ThOS [P4/nmm], (100) surface, 3.9 Å film / r2SCAN / electron affinity: 3.06 eV
Nb2S5 [C2], (100) surface, 19.5 Å thin film / HSE06+D3(BJ) / electron affinity: 5.61 eV
MgZn4S5 [R3m], (11-20) surface, 3.9 Å film / r2SCAN / electron affinity: 2.92 eV
Na2Te [Fm-3m], (110) surface, 10.4 Å film / revPBE+D3(BJ) / electron affinity: 2.35 eV
MgCdTe2 [R3m], (11-20) surface, 7.0 Å thin film / PBE / electron affinity: 3.65 eV
Bi2Sb2S3Te2Se [Cm], 2D sheet, 1 ML / RPBE+D3 (remark: doubtful) / electron affinity: 3.98 eV
MgCdS2 [P4/mmm], (110) surface, 8.0 Å thin film / PBEsol / electron affinity: 4.73 eV
ZnTe [F-43m], (110) surface, 6.4 Å thin film / PBE / electron affinity: 3.57 eV; vs lab value: ZnTe (cubic, F-43m): electron affinity = 3.5 eV